Crystal & Symmetry & System & Functional & Remark & Surface energy [J/m²] \\
\hline
orthorhombic AlNiTi & No. 74 & (011)-oriented surface & r²SCAN & - & 2.31 \\
rhombohedral Al$_2$AsSi$_2$Y$_2$ & No. 166 & (01-15)-oriented surface & r²SCAN+rVV10 & - & 0.97 \\
monoclinic CaGa$_2$Nd$_2$O$_7$ & No. 9 & (511)-oriented surface & r²SCAN & - & 1.34 \\
KNa11Rh6F36 & P3 & (11-20) surface & r²SCAN & - & 0.31 \\
rhombohedral Bi$_2$NTi$_2$ & No. 166 & (0001)-oriented surface & r²SCAN+rVV10 & - & 0.20 \\
monoclinic NiPd$_2$Te$_2$ & No. 11 & (10-1)-oriented surface, spin-unpolarized & r²SCAN & - & 0.61 \\
NaSc6Hf2N9(0001) surface & R3m & - & r²SCAN & may be polar & 0.92 \\
monoclinic Cu$_{21}$S$_{40}$Se$_4$W$_{11}$ & No. 5 & (001)-oriented surface & r²SCAN & - & 0.56 \\